Formula, Symmetry, Case, Method, Remark, Result
Ba-alloyed SrTiO₃ perovskite with 4 Ba on the Sr sublattice per 8 formula units, -, "one quasi-random cell, (001) film at +1% biaxial strain, space group Ama2", r2SCAN+rVV10, not checked against measurements; for one orientation of the dopants, strain energy relative to the stress-free cell 6.4 meV per formula unit; mean in-plane stress (positive if tensile) 1.7 GPa
MoRhP, Pnma, "relaxed using the r2SCAN functional, b the shortest axis and c the longest", HSE06, -, ballistic conductance per area (across the (001) plane) 0.117 ×10¹⁵ S/m²; ballistic conductance per area (across the (100) plane) 0.170 ×10¹⁵ S/m²; ballistic conductance per area (across the (010) plane) 0.232 ×10¹⁵ S/m²; ballistic conductance per area (across the (110) plane) 0.213 ×10¹⁵ S/m²; ballistic conductance per area (across the (101) plane) 0.156 ×10¹⁵ S/m²; ballistic conductance per area (across the (011) plane) 0.212 ×10¹⁵ S/m²
antipolar o-phase of Hf₀.₅Zr₀.₅O₂ with space group P 2_1/b 2_1/c 2_1/a (Pbca), -, "-2% biaxial strain relative to the polar phase's (111) plane, lowest-energy orientation for this phase, one Hf₁₆Zr₁₆O₆₄ SQS cell", PBEsol, not checked against measurements, energy relative to the polar Pca21 film -19.7 meV per formula unit
the reaction cyclo[CH(SiI)CHCHCHCH]* → cyclo[CH(Si)CHCHCHCH]* + I* on Ni/Si-terminated NiSi(111), -, -, harmonic transition-state theory on optB88-vdW//rev-vdW-DF2, the same calculation in rev-vdW-DF2 missed its lab check on barriers; the surface itself rearranges, "log10 of the forward rate constant in s⁻¹ (200 °C) 9.9; log10 of the forward rate constant in s⁻¹ (300 °C) 10.4; log10 of the forward rate constant in s⁻¹ (400 °C) 10.7; log10 of the backward rate constant in s⁻¹ (300 °C, per site at unit coverages) 4.1"
single Ru adatom on the hcp Ru (0001) surface, -, ideal bulk termination, PBEsol, not checked against measurements, formation energy (against the bulk) 1.50 eV
β-Ga₂O₃, C2/m, "N_O defect, charge 0, spin 1/2, on the O site with 3 Ga at a mean 1.87 Å, about Cs symmetry, nucleus: O with 3 Ga at 1.84 to 1.95 Å, 2.99 Å from the atom with the most spin, mean of 2 alike", r2SCAN on HSE06 geometries, in a test radical the isotropic part was over 25% off the all-electron value, isotropic ¹⁷O hyperfine coupling a -1.28 MHz; axial ¹⁷O hyperfine coupling b (A∥ = a + 2b) -2.26 MHz
interstitial B at the Σ11 (113)[1-10] symmetric tilt grain boundary in L12 Al3Sc, -, 1.81 solutes per nm² of boundary, PBEsol + Landauer transport, the same calculation in r2SCAN missed its lab check on pure metals' clean boundaries; may not be converged, specific resistance added to the clean boundary's -0.24 fΩ m²; specific resistance 1.48 fΩ m²; mean electron reflection probability 45.9 %; Landauer conductance per area 0.3111 ×10¹⁵ S/m²
amorphous 1:1:4 indium-gallium-zinc oxide, -, "Zn atom (neighbours O at 1.91, 1.94 and 1.97 Å; H at 1.67 Å; nearest metal Zn at 2.82 Å; 1.67 Å from the defect) at an O vacancy holding two H (charge +2; as one H on metal and a hydroxyl; the missing O was bonded to 1 In and 3 Zn; nearest metals Zn at 1.9 Å, Zn at 2.0 Å, Zn at 2.4 Å, In at 2.6 Å and Ga at 3.1 Å)", HSE06 on r2SCAN geometries, such values missed their lab check; a learned potential made the glass, quadrupole coupling C_Q of ⁶⁷Zn 6.5 MHz; field-gradient asymmetry η 0.50